Simulation summary

Formula, Symmetry, Case, Functional, Mean density of states in a window of roughly ±0.4 eV centred on EF [states/eV per atom]
intermetallic Ca2Pt3CuGa4, P-4m2, "neutral antisite Ga on the Pt sublattice (4-fold site), periodic cell with 30 atoms", PBEsol, 0.447